DFT results

Q: What does DD-r²SCAN give for Li on Hf's site in monoclinic HfO2 (P21/c) (net spin 1 μB at charge -2 and 0 μB at charge -3) (remark: one charge is never the lowest (negative U); such values missed their lab check)?
A: The effective phonon energy ħΩ in charge state -2, along the -2/-3 configuration coordinate is 32 meV, the E(q = -3, R_eq of q = -2) − E(q = -3, R_eq of q = -3) is 1.57 eV, the dimensionless Huang–Rhys coupling constant S for the defect relaxing in charge state -3 from its charge -2 geometry is 39, the effective phonon energy ħΩ in charge state -3, along the -2/-3 configuration coordinate is 36 meV and the photoluminescence linewidth at 0 K for recombination of a conduction-band electron with the defect in charge state -2 is 0.59 eV.